When substitutional Al on the C site in β-SiC (Q = +3 e, N_unpaired = 2, Al shifted off the lattice site (quasi-interstitial with adjacent vacancy), free-carrier scattering omitted, N_defect = 1 x 10^20 cm^-3) is calculated with PBEsol (partly with r2SCAN force constants) + T-matrix and Boltzmann transport (remark: the same calculation in r2SCAN missed its lab check on dopants that give free carriers; the defect's scattering is probably a little low; leaves out scattering by the defect's spin or reorientation; from a small supercell, whose images affect the defect strongly), the average inverse relaxation time for phonon-defect scattering at 2 THz (force-constant change ΔK only) is 1.4 ns⁻¹, the average inverse relaxation time for phonon-defect scattering at 3 THz (force-constant change ΔK only) is 11 ns⁻¹, the average inverse relaxation time for phonon-defect scattering at 4 THz (force-constant change ΔK only) is 82 ns⁻¹, the average inverse relaxation time for phonon-defect scattering at 6 THz (force-constant change ΔK only) is 260 ns⁻¹, the average inverse relaxation time for phonon-defect scattering at 8 THz (force-constant change ΔK only) is 180 ns⁻¹ and the average inverse relaxation time for phonon-defect scattering at 12 THz (force-constant change ΔK only) is 180 ns⁻¹.